Computed values

## surface-fluorinated (-111)-oriented monoclinic HfO2 (fluorine areal density 18.3 nm⁻²), surface Hf atom (bonded to 3 O and 4 F, and to N of the adsorbate; 2.2 Å below the adsorbate-free surface's top heavy atom) beside intact adsorbed benzotriazole, adsorption density 0.76 nm⁻²
HSE06 ΔSCF on r²SCAN+rVV10 geometries results
remark: its lab check passed, but had no case like this; the surface is metastable, as it has a lower form; its calibration, in a metal, may not carry over; a bond of the surface opens; less sure for a transition metal in a compound
core-level Hf 4f7/2 binding energy (from the vacuum level of the adsorbate-free surface, calibrated to one measured line): 24.64 eV